r²SCAN0 gives Hf7NbO16 [P1] (remark: the magnetic order is undecided) a magnetic moment per atom of 0.04 μB/atom.